With MACE-MPA-0 (machine-learned potential), we obtain for GeC₃O₈ in C2, no. 5 a polycrystalline shear modulus in the Voigt-Reuss-Hill approximation of 66.81 GPa, an isotropic Young's modulus in the Voigt–Reuss–Hill (VRH) scheme of 152.3 GPa, a Hill-averaged Poisson ratio of 0.140, a longitudinal wave speed c_L in a polycrystal of 6.773 km/s, a S-wave velocity of the polycrystalline material of 4.382 km/s and a Debye temperature from elastic constants of 678.0 K.
With MACE-MPA-0 (machine-learned potential), we obtain for BaLaBiH8 in C2 a volume per atom of 14.4 A^3/atom.
With rigid-ion Morse (force field), we obtain for tetragonal zirconia ((001) biaxial strain, ε = -2.4%) (remark: doubtful) a softest optical mode frequency at q = 0 (negative if unstable) of 483.5 cm^-1.
With HSE06, we obtain for YSc₄InN₆ in C2/m, no. 12 a calculated band-gap energy of 1.84 eV.
With GGA-PBE, we obtain for lutetium tantalate (LuTaO₄) in P2/c, no. 13 ((001) biaxial strain, ε = -1.5%) a calculated band-gap energy of 4.32 eV.
Calculations on Mg₃Zn₅O₈ in Pm, no. 6 ((001) biaxial strain, ε = +2%) with HSE06@PBE yield a calculated band-gap energy of 3.18 eV.
Calculations on GaBN₂ in R3m, no. 160 with GGA-PBEsol yield a reciprocal of the direction-averaged inverse hole effective mass of 0.582 mₑ, a polycrystalline shear modulus in the Voigt-Reuss-Hill approximation of 134.3 GPa, an isotropic Young's modulus in the Voigt–Reuss–Hill (VRH) scheme of 340.8 GPa, a C11 of 386.2 GPa and a C12 of 178.3 GPa.
With GGA-PBEsol, we obtain for HfWO₅ in I4mm, no. 107 an average electron effective mass of 0.41 mₑ.